Computed values

diamond cubic silicon (space group Fd3̄m), carbon at an interstitial site (Cᵢ), charge -1, spin 1/2, about Cs symmetry, nucleus: Si with 4 Si at 2.37 to 2.44 Å, 3.36 Å from the atom with the most spin by PBEsol on HSE06 geometries (remark: the isotropic part lacks core polarization) → ²⁹Si isotropic hyperfine coupling constant -50.5 MHz, ²⁹Si anisotropic hyperfine parameter b (with A∥ = a + 2b) 1.13 MHz